Calculated properties

At the MACE-MPA-0 (machine-learned potential) level, a neutral Se vacancy (site 2 of 3) in Pb7S3Se3Te [Cm] (42-atom cell, from the pure elements) shows a formation energy of 1.9 eV.

At the rev-vdW-DF2 level, Ru substituting for Ca in CaWO4 [I41/a] (25% Ru) shows a calculated gap between filled and empty levels of 0.248 eV.

According to r2SCAN, C2SiTi [#186] has a lattice constant a of 3.183 Å and a lattice constant c of 10.68 Å.

According to HSE12, a neutral Pd-on-Ta antisite in HfTaPd6 [P63/mmc] (48-atom cell) has a density of states within about 0.4 eV of the Fermi level of 0.175 states/eV per atom.

At the r2SCAN level, a (110) slab of V-Mo compound VMo [#129] (slab thickness = 10.8 Å) shows a work function of 4.7 eV.

According to HSE12, MgHg2SSe2 [Cmc21] has an electron effective mass of 0.13 electron masses.

According to HSE06, V_Sb (q = 0) (site 1 of 3) in Al5P2Sb3 [#160] (supercell size: 70 atoms) (remark: doubtful) has a net spin moment of the cell of 1 μB.

According to LDA, the Au-Cu-Bi compound Au8Cu4Bi [#12] has a density of states within about 0.4 eV of the Fermi level of 0.359 states/eV per atom.

At the PET-MAD-S 1.6 (machine-learned potential) level, Al_i (q = 0) in zirconium aluminum oxide (Zr3AlO) [#63] (30 atoms per supercell, pure elements as reference) shows a formation energy of 3.2 eV.

According to r2SCAN, a (101) slab of Ti-Ta-W compound TiTa4W5 [#123] (slab thickness = 9.4 Å) has a mean distance to the nearest neighbour of 2.671 Å, a distance between the film's outermost nuclei of 8.564 Å and a shortest distance between two atoms of 2.515 Å.

At the r2SCAN level, the (11-20) surface of GdPtP [P-6m2] (10.3 Å film) shows a calculated band gap of 0.0 eV.

According to r2SCAN, the Mg-Pt compound Mg2Pt [#140] has a density of states within about 0.4 eV of the Fermi level of 0.291 states/eV per atom.

According to PBEsol, nickel gold antimonide (NiAu2Sb6) [#162] has a density of states within about 0.2 eV of the Fermi level of 0.383 states/eV per atom, a shear modulus (Hill average) of 33.64 GPa, a Young's modulus (Hill average) of 88.99 GPa, an elastic constant C11 of 130.2 GPa, an elastic constant C12 of 60.10 GPa and an elastic constant C13 of 68.53 GPa.

According to LDA, V2MoCr [Fm-3m] has a density of states within about 0.2 eV of the Fermi level of 0.803 states/eV per atom and a mean Fermi velocity of 5.362 10⁵ m/s.

According to PBEsol, N5OY8 [#65] (remark: doubtful: it relaxed to a cell whose proportions differ from the given one's by over 8%) has a density of states within about 0.4 eV of the Fermi level of 0.399 states/eV per atom and an energy of mixing from Y4N3 and Y4O3 in the I4/mmm structure of -11.25 meV/atom.

At the HSE06 level, Y2Pd2Au [P4/mbm] (remark: doubtful: it includes the strain energy of another functional's geometry) shows a formation energy of -1.0 eV per atom.

According to mBEEF, Mo_V in L12 Pd3V (25% Mo doping) has a net spin moment of the cell of 6.082 μB and a largest spin moment on one atom of 1.994 μB.

At the HISS level, a (110) slab of V-Mo-Au compound V2MoAu [#123] (slab thickness = 6.6 Å) (remark: doubtful: it includes the strain energy of another functional's geometry) shows a surface energy of 2.2 J/m².

According to SevenNet-l3i5 (machine-learned potential), the Ru-Rh-Co compound Ru3Rh3Co2 [#166] has a shear modulus (Hill average) of 92.86 GPa, a Young's modulus (Hill average) of 248.2 GPa, an elastic constant C11 of 420.6 GPa, an elastic constant C12 of 201.9 GPa, an elastic constant C13 of 164.1 GPa and an elastic constant C33 of 384.8 GPa.

According to PBEsol, a (110) slab of Ca-Ni-Ga compound CaNiGa2 [#63] (slab thickness = 7.4 Å) has a work function of 4.0 eV.

At the AM05 level, a (100) slab of Hf-Rh-Ni-Zn compound HfRhNiZn [#119] (slab thickness = 10.1 Å) shows a work function of 3.8 eV.

According to HSEsol, a (100) slab of ytterbium copper arsenide (YbCuAs2) [#129] (slab thickness = 3.9 Å) (remark: doubtful: it includes the strain energy of another functional's geometry) has a surface energy of 0.8 J/m².

At the vdW-DF2 level, a (11-20) slab of Zr-Cu-Sn compound ZrCuSn [#187] (slab thickness = 6.6 Å) (remark: doubtful: it includes the strain energy of another functional's geometry) shows a surface energy of 1.1 J/m².

According to r2SCAN, a (100) slab of titanium cobalt germanide (TiCoGe2) [#129] (slab thickness = 7.4 Å) has a mean distance to the nearest neighbour of 2.425 Å, a distance between the film's outermost nuclei of 5.934 Å and a shortest distance between two atoms of 2.257 Å.

According to r2SCAN+rVV10, Li_Ga in Ca-Ga-Al compound Ca2GaAl2 [#12] (1 out of 6) has a density of states within about 0.4 eV of the Fermi level of 0.475 states/eV per atom.

At the SG4 level, Sn_i (q = 0) in Ge3Si8Sn3 [#1] (supercell size: 42 atoms) shows a density of states within about 0.4 eV of the Fermi level of 0.145 states/eV per atom.

According to HSE06, V_Ga (q = 0) in indium gallium aluminum nitride (InGa6AlN8) [#216] (32 atoms per supercell, pure elements as reference) (remark: doubtful: it includes the strain energy of another functional's geometry) has a formation energy of 7.9 eV.

According to BEEF-vdW, At3KRb2 [#164] has an electron effective mass of 0.29 electron masses.

According to PBEsol, a neutral Ga interstitial in In12GaSn3 [P4/mmm] (32-atom cell) has a density of states within about 0.4 eV of the Fermi level of 0.475 states/eV per atom.

At the HSE06 level, a sheet of Ge2SbSe3 [P21/m] (2 layers) shows a work function of 5.2 eV.

According to HSE06, the (110) surface of NiSn6Bi [C2/m] (17.1 Å film) has a density of states within about 0.2 eV of the Fermi level of 0.357 states/eV per atom.

According to HSE06, an Ag2GeS2Te(010) slab [#44] (slab thickness = 17.8 Å) has a calculated band gap of 1.1 eV.